a shorted capacitor of tetragonal (P4mm) BaTiO3 (001) between Pt(001) electrodes, 17 cation planes thick, ending in BaO, fcc Pt strained to fit the film, abrupt single-domain model, with Sr in place of all the outermost cations at its top interface | RPBE on r2SCAN+rVV10 geometries (remark: not checked against measurements; such voltages were far off in lab checks, mostly with the wrong sign) | built-in bias from the top-minus-bottom electron barrier difference at zero electric displacement -0.17 V
shorted metal-ferroelectric-metal structure of Pca2_1 Hf0.5Zr0.5O2(001) with O-terminated RuO2(100) as top and bottom electrodes, 8 cation planes thick, ordered alloy, rutile RuO2 strained to fit the film, abrupt single-domain model, polarization counted from cubic fluorite, with 1/2 O added for each outermost cation at its top interface | PBEsol on r2SCAN+rVV10 geometries (remark: not checked against measurements; sensitive to spin; such voltages were far off in lab checks, mostly with the wrong sign) | built-in bias from the top-minus-bottom electron barrier difference at zero electric displacement 1.33 V
a shorted capacitor of polar (Pca21) Hf0.5Zr0.5O2 (111) between Rh(111) electrodes, 6 cation planes thick, ordered alloy, fcc Rh strained to fit the film, abrupt single-domain model, polarization counted from cubic fluorite, with 1/2 O removed for each outermost cation at its top interface | r2SCAN+rVV10 (remark: not checked against measurements; such voltages were far off in lab checks, mostly with the wrong sign) | built-in bias from the top-minus-bottom electron barrier difference at zero electric displacement -0.23 V
polar Pca2_1 Hf0.5Zr0.5O2(001) slab between the (110) faces of two tungsten electrodes shorted together, 8 cation planes thick, ordered alloy, bcc W strained to fit the film, single domain, polarization counted from cubic fluorite, with Si in place of all the outermost cations at its top interface | TASK on r2SCAN+rVV10 geometries (remark: not checked against measurements; an interface reacted; such voltages were far off in lab checks, mostly with the wrong sign) | built-in bias from the top-minus-bottom electron barrier difference at zero electric displacement -0.19 V
wurtzite Al0.67Sc0.33N(0001) capacitor with short-circuited Pt(111) electrodes, 8 cation planes thick, ordered alloy with zigzag chains of the rarer cation, fcc Pt strained to fit the film, abrupt single-domain model, with Ta in place of the metal of the electrode's first plane at its top interface | TASK on r2SCAN+rVV10 geometries (remark: not checked against measurements; an electrode reconstructed; such voltages were far off in lab checks, mostly with the wrong sign) | built-in bias from the top-minus-bottom electron barrier difference at zero electric displacement -0.86 V
polar Pca2_1 ZrO2(001) slab between the (110) faces of two tungsten electrodes shorted together, 8 cation planes thick, bcc W strained to fit the film, abrupt single-domain model, polarization counted from cubic fluorite, with 1/2 O removed and 1/2 N added for each outermost cation at its top interface | LDA on r2SCAN+rVV10 geometries (remark: not checked against measurements; such voltages were far off in lab checks, mostly with the wrong sign) | built-in bias from the top-minus-bottom electron barrier difference at zero electric displacement -0.28 V
polar Pca2_1 Hf0.5Zr0.5O2(001) slab between the (110) faces of two molybdenum electrodes shorted together, 8 cation planes thick, ordered alloy, bcc Mo strained to fit the film, single domain, polarization counted from cubic fluorite, with In in place of all the outermost cations and 1/2 O removed for each outermost cation at its top interface | LDA on r2SCAN+rVV10 geometries (remark: not checked against measurements; an interface reacted; such voltages were far off in lab checks, mostly with the wrong sign) | built-in bias from the top-minus-bottom electron barrier difference at zero electric displacement 1.44 V
Pca2_1 Hf0.5Zr0.5O2(111) ferroelectric capacitor with Pt(111) electrodes under short-circuit boundary conditions, 6 cation planes thick, ordered alloy, fcc Pt strained to fit the film, abrupt single-domain model, polarization counted from cubic fluorite, with Al in place of all the outermost cations and 1/2 O removed for each outermost cation at its top interface | r2SCAN+rVV10 (remark: not checked against measurements; an electrode reconstructed; such voltages were far off in lab checks, mostly with the wrong sign) | built-in bias from the top-minus-bottom electron barrier difference at zero electric displacement 0.25 V